{"compound": "Mg₂TeCl₂", "space_group": "R3̄m", "method": "r2SCAN+rVV10", "calculated widest gap near the Fermi level [eV]": 1.807, "calculated gap between filled and empty levels [eV]": 1.807}
{"compound": "HgBiAs", "system": "(112̄0)-oriented film, about 8 Å thick, with In for the outermost Hg", "method": "v2-sregTM", "density of states within about 0.2 eV of the Fermi level [states/eV per atom]": 0.247}
{"compound": "Ta₂MoCo₉(0001)", "space_group": "P3̄m1", "system": "18.6 Å film", "method": "MACE-MPA-0 (machine-learned potential)", "surface energy [J/m2]": 2.6}
{"compound": "Ta₅Mo₄Fe", "space_group": "P4/mmm", "system": "neutral Ta antisite on the Fe site (Ta_Fe), 40-atom cell", "method": "PBEsol", "density of states within about 0.4 eV of the Fermi level [states/eV per atom]": 0.679, "spin polarisation near the Fermi level [%]": 2.97, "largest spin moment on one atom [μB]": 0.645}
{"compound": "Ba2N2F", "space_group": "C2/c", "system": "(010) surface, 6.2 Å film", "method": "HSE06", "remark": "doubtful: this k-mesh is coarse for a metal", "work function [eV]": 1.7}
{"compound": "Fe₂Co₃Pt", "space_group": "P3̄m1", "method": "r²SCAN", "lattice constant a [Å]": 4.074, "lattice constant c [Å]": 5.072}
{"compound": "CaYPt₂(110)", "space_group": "Fm3̄m", "system": "12.1 Å film", "method": "HSE06", "remark": "doubtful", "density of states within about 0.2 eV of the Fermi level [states/eV per atom]": 0.506}
{"compound": "Bi₄Sb₂SeTe₈", "system": "freestanding sheet", "method": "PBEsol", "ionization energy [eV]": 5.1}